crystal & symmetry & system & theory & remark & ionization potential [eV] \\
\hline
AlAuBr$_3$Cl & #1 & atomically thin sheet, 2-layer & r2SCAN+D4 & doubtful & 6.87 \\
GeI$_2$La$_2$ & #166 & atomically thin sheet, 1 monolayer & r2SCAN+D3(BJ) & - & 5.07 \\
ordered Hg$_{0.75}$Zn$_{0.25}$S & #8 & (010) surface, film thickness 6.1 Å & HISS+SOC & - & 6.54 \\
KTaN2 & I-42d & (110) surface, 6.1 Å film & DFT (r2SCAN) & - & 3.53 \\
ordered GeS$_{0.5}$Se$_{0.25}$Te$_{0.25}$ & #160 & (11$\bar{2}$0) surface, film thickness 9.8 Å & hybrid DFT (HSE06) & - & 5.15 \\
Cl$_2$HfTe$_2$ & #12 & (001) surface, film thickness 12.9 Å & MS-PBEl & - & 5.09 \\
BaClO$_2$Sb & #63 & (100) surface, film thickness 5.8 Å & DFT (PBEsol) & - & 6.13 \\
Br$_2$Cl$_4$Rb$_2$Zr & #12 & (010) surface, film thickness 14.5 Å & r2SCAN+SOC & - & 7.18 \\
ordered Sn$_{0.5}$Ge$_{0.25}$Si$_{0.25}$ & #122 & (110) surface, H-capped slab of thickness 4.3 Å & PBEsol+D3(BJ) & - & 4.90 \\
CaO$_3$Ti & #148 & (10$\bar{1}$1) surface, film thickness 13.1 Å & DFT (r2SCAN) & - & 5.27 \\
F$_5$KZr & #71 & (001) surface, film thickness 9.1 Å & r2SCAN-L & - & 9.40 \\
Ti2N2S & Cmc21 & (010) surface, 11.8 Å film & hybrid DFT (HSE06) & - & 6.54 \\